Q: What does DFT-PBEsol give for the band of the antisymmetric C-H stretch of CH3 bonded to Si (6 modes per cell) at the reacting site before the step O-H* + HfCl4 → O-HfCl3* + HCl on silylated α-cristobalite SiO2(101) (OSiMe3 coverage 2.4 nm⁻², OH coverage 2.4 nm⁻²) (lateral cell size 1.6 nm²) (remark: not checked against measurements; one of several forms of this termination; rough, from few k-points)?
A: The total in-plane IR intensity per cell (both components added) is 26 km/mol.